{"compound": "hexagonal close-packed ruthenium metal", "system": "ε_[11-20] = -3%, uniaxial", "method": "EAM (force field)", "ΔE vs. the undeformed cell [meV per atom]": 16.98, "σ_uniaxial (tensile > 0) [GPa]": -12.34}
{"compound": "Ga2PN", "space_group": "P4/mmm", "system": "-2.4% biaxial strain in the (001) plane", "method": "PET-OMAD-S (machine-learned potential)", "ΔE vs. the undeformed cell [meV per atom]": 14.15, "average in-plane normal stress (+ tensile, − compressive) [GPa]": -7.604}
{"compound": "Pb3SnS4", "space_group": "Amm2, No. 38", "system": "biaxial ε∥ = +0.8%, (001) plane", "method": "r²SCAN+rVV10", "ΔE vs. the undeformed cell [meV per atom]": 1.336, "average in-plane normal stress (+ tensile, − compressive) [GPa]": 1.041}
{"compound": "Pb2Sn2Se2STe", "space_group": "Cm, No. 8", "system": "biaxial ε∥ = +1%, (001) plane", "method": "PBEsol", "ΔE vs. the undeformed cell [meV per atom]": 1.543, "average in-plane normal stress (+ tensile, − compressive) [GPa]": 0.881}
{"compound": "Sr4HfPbO8", "space_group": "P2/m", "system": "+6.75% shear strain between [001] and [010]", "method": "PET-MAD-S 1.6 (machine-learned potential)", "ΔE vs. the undeformed cell [meV per atom]": 13.69, "tangential stress [GPa]": 4.260}
{"compound": "Mn3Rh", "space_group": "Pm-3m, No. 221", "system": "biaxial ε∥ = +2.25%, (001) plane", "method": "MACE-MPA-0 (machine-learned potential)", "ΔE vs. the undeformed cell [meV per atom]": 5.820, "average in-plane normal stress (+ tensile, − compressive) [GPa]": 2.877}
{"compound": "ordered Ge0.625Si0.375", "space_group": "Pm, No. 6", "system": "biaxial ε∥ = +1.2%, (001) plane", "method": "GFN1-xTB (tight binding)", "ΔE vs. the undeformed cell [meV per atom]": 2.990, "average in-plane normal stress (+ tensile, − compressive) [GPa]": 1.677}
{"compound": "H4NF-III", "system": "[110], [001] shear strain component = +1.5%", "method": "SevenNet-0 (machine-learned potential)", "ΔE vs. the undeformed cell [meV per atom]": -0.004, "tangential stress [GPa]": -0.010}